Computed values

formula, space group, system, theory, remark, result, expt.
TiSi, -, "(100) slab, roughly 7 Å in thickness, outermost Ti sites occupied by Nb", DFT (PBEsol), -, vacuum work function 3.90 eV, -
tetragonal SrGa4, I4/mmm, "(100) facet, 4.4 Å thick layer", DFT (PBE), doubtful, density of states N(E) averaged over approximately E_F ± 0.2 eV 0.573 states/eV per atom, -
orthorhombic TiSiGe, F222, -, DFT (PBE), -, lattice constant a 4.940 Å; unit cell dimension b 8.462 Å; lattice parameter c 8.705 Å; mass density 5.424 g/cm3; average nearest-neighbor distance 2.599 Å; shortest interatomic distance d_min 2.598 Å, -
monoclinic Ga3Al2As5, Cm, "Bi_As (site 4 of 5), 1/15 substitution", HSEsol, -, calculated maximum gap around the Fermi energy 0.995 eV; calculated highest occupied to lowest unoccupied eigenvalue gap 0.995 eV, "Al0.40Ga0.60As (alloy, F-43m): band gap = 1.92 eV (film, 296 K, band-edge photoluminescence peak energy, composition by AES)"